DFT results

DFT-HSE06 gives SnTaNbO6 (Cm) (+1% biaxial strain in the (001) plane) (remark: doubtful: two programs disagree under PBEsol) a maximum first-shell bond length around tin of 2.960 Å. DFT-r2SCAN gives herzenbergite (tin(II) sulfide) ((100)-plane biaxial strain: +1%) a maximum first-shell bond length around tin of 2.649 Å and an ε_⊥ (normal to the (100) plane) of -0.717 %. DFT-r2SCAN predicts that Si4GeSn3 (Cm, #8) (-3% uniaxial deformation along [100]) has a maximum first-shell bond length around tin of 2.723 Å and a mean transverse strain ε_trans of 0.654 %. DFT-r2SCAN predicts that PbSi3C3Sn (Pm) (+2% biaxial strain in the (001) plane) has a maximum first-shell bond length around tin of 2.554 Å and an ε_⊥ (normal to the (001) plane) of -1.186 %. DFT-r2SCAN gives Cu10InSn (C2/m, #12) ((010)-plane biaxial strain: -0.8%) a maximum first-shell bond length around tin of 2.731 Å and an ε_⊥ (normal to the (010) plane) of 0.908 %. DFT-r2SCAN predicts that Sn2SiGe5 (Cm) (+2% biaxial strain in the (001) plane) has a maximum first-shell bond length around tin of 2.674 Å and an ε_⊥ (normal to the (001) plane) of -1.164 %. DFT-r2SCAN predicts that ZnCdSn3O8 (Cm) (+1.5% uniaxial strain along [010]) has a maximum first-shell bond length around tin of 2.124 Å and a mean transverse strain ε_trans of -0.411 %. DFT-r2SCAN predicts that Ag10InSn (C2/m, #12) ((001)-plane biaxial strain: -3%) has a maximum first-shell bond length around tin of 2.985 Å and an ε_⊥ (normal to the (001) plane) of 4.982 %. DFT-r2SCAN predicts that SnPbGe2 (Pmc21, #26) ((001)-plane biaxial strain: +0.8%) has a maximum first-shell bond length around tin of 2.681 Å and an ε_⊥ (normal to the (001) plane) of -0.300 %. DFT-r2SCAN gives η-AuSn4 (Ccce, #68) (+1.6% uniaxial deformation along [100]) a maximum first-shell bond length around tin of 3.067 Å and a mean transverse strain ε_trans of -0.603 %. DFT-HSE06 predicts that SnPb4SeTe4 (C2/m, #12) (-1% uniaxial deformation along [001]) has a maximum first-shell bond length around tin of 3.174 Å and a mean transverse strain ε_trans of 0.347 %. DFT-r2SCAN predicts that Pb2GeSn (Pmm2, #25) (P = 3 GPa) has a maximum first-shell bond length around tin of 2.829 Å and a dilatation ΔV/V of -6.502 %.